First-principles data

Within transition-state theory on ωB97M-V//r2SCAN+rVV10, NH3 adsorbed on a full inhibitor layer of acetic acid (bound by AcOH + OH* → C2H3O2* + H2O; 3.4 per nm²) on amorphous SiO2 with 4.1 OH per nm² (1.45 nm² cell) (remark: r2SCAN+rVV10 missed its lab check on layers' densities and losses; one patch of a glass that a learned potential made; the slab has a lower form) is found to have an activation energy of non-dissociative desorption at 250 °C (Arrhenius) of 0.38 eV, a lg(k$_{des}$/s⁻¹), molecular desorption, T = 150 °C of 11.1, a lg(k$_{des}$/s⁻¹), molecular desorption, T = 250 °C of 12.0, a lg(k$_{des}$/s⁻¹), molecular desorption, T = 350 °C of 12.5 and a lg(k$_{des}$/s⁻¹), molecular desorption, T = 450 °C of 12.9.

Trimethoxy(phenyl)silane adsorbed on amorphous Si$_3$N$_4$ film surface with NH$_2$ and NH site densities of 4.3 and 4.3 nm⁻², respectively (in-plane cell area 1.16 nm²) was studied in transition-state theory on HSE06-D3(BJ)//r2SCAN+rVV10 (remark: not checked against measurements; one patch of a glass that a learned potential made; the reference surface relaxed to a lower form; the slab has a lower form), where its activation energy of non-dissociative desorption at 250 °C (Arrhenius) equals 1.00 eV, its lg(k$_{des}$/s⁻¹), molecular desorption, T = 150 °C equals 6.6, its lg(k$_{des}$/s⁻¹), molecular desorption, T = 250 °C equals 8.9, its lg(k$_{des}$/s⁻¹), molecular desorption, T = 350 °C equals 10.4 and its lg(k$_{des}$/s⁻¹), molecular desorption, T = 450 °C equals 11.5.